Computed values

## c-indium oxide, indium-site vanadium, charge 0, spin 1, on the In site with 6 O at a mean 2.19 Å, about C2 symmetry, nucleus: In with 6 O at 2.18 to 2.22 Å, 3.8 Å from the atom with the most spin, mean of 2 alike
PBEsol on HSE06 geometries results
quadrupole coupling eQVzz/h of ¹¹⁵In: 146 MHz
net spin on the atom (in its Voronoi cell): 0.004 electrons

## gas-phase [Cu(iPr-amd)] + NH2 ⟶ [Cu(CH3CH(CH3)NC(CH3)NC(CH3)CH3)] + NH3, iPr-amd: N,N'-diisopropylacetamidinate
transition-state theory with Eckart tunneling on PW6B95-D3(BJ)//ωB97X-D3(BJ) results
remark: not checked against measurements; in ωB97M-V at 300 °C it's limited by collisions, so only an upper bound; overstated, as the saddle lies below the reactants
log10 of the rate constant in cm³ molecule⁻¹ s⁻¹ (100 °C, high-pressure limit): -9.2
log10 of the rate constant in cm³ molecule⁻¹ s⁻¹ (200 °C, high-pressure limit): -9.2
log10 of the rate constant in cm³ molecule⁻¹ s⁻¹ (300 °C, high-pressure limit): -9.1
log10 of the rate constant in cm³ molecule⁻¹ s⁻¹ (400 °C, high-pressure limit): -9.1

## intergranular diffusion of Nb along the Σ5 (310)[001] symmetrical tilt boundary in fcc Rh
RPBE results
remark: the same calculation in r2SCAN missed its lab check
migration barrier of the pair of substitutional Nb and a vacancy on Rh sites (along [001]): 1.02 eV
migration barrier of the pair of substitutional Nb and a vacancy on Rh sites (along [1-30]): 1.18 eV
migration barrier of the Nb interstitial or interstitialcy (along [1-30]): 0.69 eV

## ordered Hf0.5Zr0.5O2 (space group Pc), hafnium-site aluminum paired with hafnium-site tungsten, polar orthorhombic phase, Hf and Zr in alternate (001) planes, charge -2, spin 3/2, about C1 symmetry, nucleus: Hf with 7 O at 2.03 to 2.27 Å, 3.41 Å from the atom with the most spin
PBEsol on HSE06 geometries results
remark: hardly checked against measurements for such a metal; the isotropic part lacks core polarization
isotropic ¹⁷⁷Hf hyperfine coupling a: 6.50 MHz
axial ¹⁷⁷Hf hyperfine coupling b (A∥ = a + 2b): 0.22 MHz

## amorphous Ga2O3, Ga atom (bonded to 4 O; to 5 O without the defect; 2.49 Å from the defect) at an O vacancy (charge +2; the missing O was bonded to 3 Ga; nearest metals Ga at 1.6 Å, Ga at 2.5 Å, Ga at 2.7 Å, Ga at 3.2 Å and Ga at 3.3 Å)
HSE06 on r2SCAN geometries results
remark: such values missed their lab check; a learned potential made the glass
quadrupole coupling C_Q of ⁷¹Ga: -18.6 MHz

## gaseous YCp2(SH), name: bis(cyclopentadienyl)(sulfanyl)yttrium
ωB97X-D3(BJ) results
zero-point energy: 4.849 eV

## dissociation of adsorbed cyclo[CH(SiCl3)CHCHCHCH] into adsorbed cyclo[CH(SiCl2)CHCHCHCH] and adsorbed Cl on the Si/Ti-terminated C54-TiSi2(131) slab (axis convention a < b < c)
RPBE//rev-vdW-DF2 results
remark: not checked against measurements
reaction energy (each species adsorbed separately): -1.74 eV

## pristine Ti(0001), C atom (in C4MoO4; bonded to O and Mo, and to 3 Ti of the surface; one of 3 alike) of reacted Mo(CO)6 (split into C4MoO4 (on Ti), C (on Ti), O (on Ti) and CO (on Ti)), surface concentration Γ = 0.84 nm⁻²
r2SCAN ΔSCF on r2SCAN+rVV10 geometries results
remark: not checked against measurements; other products may be lower
core-level C 1s binding-energy shift (relative to C bonded to O and Mo in gaseous hexacarbonylmolybdenum, after adding the adsorbate-free surface's work function): -4.91 eV
initial-state part of the C 1s shift (relative to C bonded to O and Mo in gaseous hexacarbonylmolybdenum, after adding the adsorbate-free surface's work function): -1.49 eV
final-state (screening) part of the C 1s shift (relative to C bonded to O and Mo in gaseous hexacarbonylmolybdenum, after adding the adsorbate-free surface's work function): -3.42 eV

## monolayer of MoS2, then modified (S replaced by 2 O: 5.7 per nm²), recoil ejection of SO2 from the surface, surface-normal impulse toward the vacuum on all of SO2, linked to the slab by 2 S–O bonds, its S located 0.71 Å below the uppermost atom, 1.40 nm² cell at 0 K
DFT (r2SCAN) results
mean length of its S-O bonds to the surface (before the kick): 1.57 Å
mean S-O bond length within the group (before the kick): 1.42 Å
total Bader charge of the group (before the kick): 1.29 e
Bader charge of the kicked S (before the kick): 3.93 e
mean Bader charge of the O bonded to it (before the kick): -1.23 e

## SiH2Cl2 adsorbed on Si-terminated NiSi2(111) precovered with 7.8 CO per nm², 1.15 nm² cell
r2SCAN+rVV10//rev-vdW-DF2 results
remark: the same calculation in rev-vdW-DF2 missed its lab check on clean surfaces; the surface itself rearranges; the layer rearranges into a lower form than its reference; an adsorbed state may be short-lived; the layer has a lower arrangement that the search missed; the layer is metastable
adsorption energy (negative if bound): -0.46 eV
change in adsorption energy from the clean surface (positive if weaker): -0.10 eV

## AlN (aluminum nitride), aluminum-site manganese, charge +1, spin 3/2, about Cs symmetry, nucleus: Al with 4 N at 1.87 to 1.95 Å, 3.08 Å from the atom with the most spin
DD-PBE0 on HSE06 geometries results
remark: the isotropic part lacks core polarization
isotropic ²⁷Al hyperfine coupling a: 5.23 MHz
axial ²⁷Al hyperfine coupling b (A∥ = a + 2b): 0.85 MHz

## RuAl (ruthenium aluminide) (space group Pm-3m), kink in a step parallel to the [1-11] direction on the (110) facet, unreconstructed, from the vicinal (10 7 -2) slab (kink spacing 12.0 Å, terrace width 8.9 Å), the kink type with 0.5 fewer Al atoms than bulk and terraces would give
DFT (PBEsol) results
number of missing neighbours per kink (within 3.09 Å, beyond the straight step's): 0.67

## MgO (magnesium oxide), oxygen-site fluorine paired with a hydrogen interstitial, charge +1, spin 1/2, about C3v symmetry, nucleus: H with 4 Mg at 1.89 to 2.00 Å, 3 O at 1.92 to 1.93 Å and 1 F at 1.98 Å, part of the defect and with the most spin
hybrid DFT (HSE06) results
remark: this charge is never the stable one
principal ¹H hyperfine value (smallest in size): 1140 MHz
principal ¹H hyperfine value (middle in size): 1140 MHz
principal ¹H hyperfine value (largest in size): 1142 MHz

## amorphous oxide of In and Zn in the atomic ratio 5:1, In atom (bonded to 6 O; 3.26 Å from the defect) at interstitial H (charge -1; as a hydroxyl; nearest metals Zn at 2.5 Å, In at 2.6 Å, In at 2.9 Å, In at 2.9 Å and In at 3.0 Å)
HSE06 on r2SCAN geometries results
remark: such values missed their lab check, which had only other elements; a learned potential made the glass; it may ionize in a larger cell; metals trap two of the electrons, and in HSE06 such forms are almost never as stable as charge +1
quadrupole coupling C_Q of ¹¹⁵In: -307 MHz

## near-interfacial O_i defect in an a-HfO2/a-InGaZn4O7 stack, 1.6 Å into a-HfO2 from interface 2, q = +2: 1 O neighbours, q = -2: 1 Hf + 1 In + 2 Zn neighbours
TASK results
remark: one site in one model; shallow levels aren't counted; the defect moves or rebonds away from this site; its depth differs with its charge
stable charge with the Fermi level at the VBM of amorphous InGaZn4O7: 2 e
stable charge with the Fermi level at the CBM of amorphous InGaZn4O7: -2 e

## Cl on O's site in amorphous InGaZnO4 of low density (4.75 g/cm³), at an O site originally bonded to Zn at 1.95 Å, Zn at 2.00 Å, Zn at 2.05 Å, In at 2.06 Å
DD-PBE0 results
remark: a learned potential made the glass; not checked against measurements; one site in one model; one of its charges may have a lower form; includes a lasting rearrangement of the glass
transition level below conduction band (+1/-1): 0.32 eV

## VN (vanadium nitride) (space group Fm-3m), (001)[110] shear loading, all other σij = 0
DFT (r2SCAN) results
remark: not checked against measurements; in r2SCAN the structure is unstable, or nearly so, even before it's strained; run without spin, though a magnetic state lies lower at the highest stress; earlier instabilities weren't tested
engineering shear strain at the peak stress: 38.5 %

## monolayer H-WTe2 on a polar monolayer of α-In2Se3, 2×2 on √3×√3 cells, rotated by 30°, the polar layer strained to fit, as the polar layer's dipole switches from away from H-WTe2 to toward it
rev-vdW-DF2 results
remark: not checked against measurements; rough, as the gap is nearly or fully closed; sensitive to the choice of valence shells
change in energy: 2.05 meV/Å²

## amorphous In-Ga-Zn oxide (In:Ga:Zn = 3:2:1), O atom (neighbours Ga at 1.82 Å (which has 4 O), In at 2.15 Å (4 O), Zn at 2.16 Å (5 O), Zn at 2.28 Å (4 O); 2.67 Å from the defect) at an O vacancy with one H 2.8 Å away (charge 0; as H on metal; the missing O was bonded to 1 In, 1 Ga and 2 Zn; the metals nearest to the vacant site are Ga at 2.0 Å, In at 2.0 Å, Zn at 2.2 Å, Zn at 2.5 Å and In at 3.6 Å)
HSE06 on r2SCAN geometries results
remark: not checked against measurements; a learned potential made the glass; it may ionize in a larger cell; this form is never the stable one in HSE06
isotropic ¹⁷O hyperfine coupling: -38.9 MHz
principal ¹⁷O hyperfine value (smallest in size): -30.9 MHz
principal ¹⁷O hyperfine value (middle in size): -31.1 MHz
principal ¹⁷O hyperfine value (largest in size): -54.7 MHz

## reaction 1/2 Al(CH3CH(CH2)CH3)3(g) + IrCl(CO)3(g) → Ir(s) + 1/2 Al(CH3CH(CH2)CH3)Cl2(g) + CH3C(CH2)CH3(g) + 3 CO(g) + 1/2 H2(g)
rev-vdW-DF2 results
remark: this method missed its lab check, putting depositions too far uphill
electronic reaction energy: 1.52 eV
reaction free energy with each gas at 1 bar (200 °C): -1.15 eV
reaction free energy with each gas at 1 bar (300 °C): -1.64 eV
reaction free energy with each gas at 1 bar (400 °C): -2.13 eV

## α-alumina (space group R-3c), aluminum-site calcium paired with aluminum-site germanium, charge +1, spin 1/2, about C1 symmetry, nucleus: Al with 6 O at 1.80 to 2.01 Å, 1.99 Å from the atom with the most spin
r2SCAN on HSE06 geometries results
net spin on the atom (in its Voronoi cell): -0.006 electrons

## otherwise H-terminated Ge(110), reaction Ga(C2H5)3(g) → Ga(C2H5)2* + C2H5* (dissociative adsorption) at two bonded surface atoms (bare Ge and bare Ge), 1.36 nm² surface cell
transition-state theory on r2SCAN+rVV10 results
remark: this method missed its lab check on barriers; a lower path may exist
log10 of the rate constant of crossing the barrier in s⁻¹ (from the adsorbed state, 300 °C): 11.2
log10 of the rate constant of crossing the barrier in s⁻¹ (from the adsorbed state, 400 °C): 11.4
log10 of the rate constant of crossing the barrier in s⁻¹ (from the adsorbed state, 500 °C): 11.5

## HfF4 (100), ligand transfer F* + In(CH3)3 → CH3* + InF(CH3)2, which hands CH3 to a top Hf atom (originally bonded to 6 F), 1.52 nm² surface cell
transition-state theory on rev-vdW-DF2//r2SCAN+rVV10 results
remark: r2SCAN+rVV10 missed its lab check on barriers; the products lie above the transition state
log10 of the rate of crossing the barrier in s⁻¹ (from the gas at 1 Torr, per free site, 250 °C): 4.4
log10 of the rate of crossing the barrier in s⁻¹ (from the gas at 1 Torr, per free site, 350 °C): 3.5
log10 of the rate constant of crossing the barrier in s⁻¹ (from the adsorbed state, 150 °C): 11.8
log10 of the rate constant of crossing the barrier in s⁻¹ (from the adsorbed state, 250 °C): 12.0
log10 of the rate constant of crossing the barrier in s⁻¹ (from the adsorbed state, 350 °C): 12.1

## gas-phase dissociative electron attachment e⁻ + Y(OH)(OiPr)2 → Y(OiPr)2 + OH⁻
PBE0-D3(BJ)//ωB97X-D3(BJ) results
remark: not checked against measurements
thermochemical threshold energy at 0 K: 3.46 eV